- orthorhombic GaSe (gallium(II) selenide) (space group Pnnm, #58): DFT (PBEsol) lowest optical phonon at the zone centre (negative if imaginary) 48.98 cm⁻¹, mean electronic relative permittivity 8.771, long-wavelength refractive index (mean over directions) 2.962 [expt.: GaSe (phase not stated): electronic permittivity = 7 (single crystal, optical dielectric constant), refractive index = 2.75 (single crystal, at 1547 nm)]
- indium(II) telluride-II, -1.2% biaxial strain in the (111) plane: DFT (r2SCAN) lowest optical phonon at the zone centre (negative if imaginary) 83.20 cm⁻¹
- hexagonal RhSn (space group P6<sub>3</sub>/mmc, #194): DFT (PBEsol) lowest optical phonon at the zone centre (negative if imaginary) 147.0 cm⁻¹
- monoclinic BaCaN<sub>4</sub> (space group C2, #5), -2% biaxial strain in the (001) plane: PET-OMat-S (machine-learned potential) lowest optical phonon at the zone centre (negative if imaginary) 110.8 cm⁻¹
- rhombohedral Li<sub>2</sub>YO<sub>6</sub>I (space group R-3, #148): SevenNet-0+D3(BJ) (machine-learned potential) lowest optical phonon at the zone centre (negative if imaginary) 136.4 cm⁻¹
- hexagonal BaCuGa (space group P-6m2, #187): hybrid DFT (HSE06) lowest optical phonon at the zone centre (negative if imaginary) 89.75 cm⁻¹
- AlGa3N4 (space group I-42m): r²SCAN+D3(BJ) lowest optical phonon at the zone centre (negative if imaginary) 209.8 cm⁻¹, mean electronic relative permittivity 5.084, long-wavelength refractive index (mean over directions) 2.255, birefringence (extraordinary less ordinary index) -0.002
- calcium ferrite-type strontium indium oxide, +1.2% uniaxial strain along [001]: DFT (PBEsol) lowest optical phonon at the zone centre (negative if imaginary) 68.28 cm⁻¹, mean electronic relative permittivity 4.692, long-wavelength refractive index (mean over directions) 2.166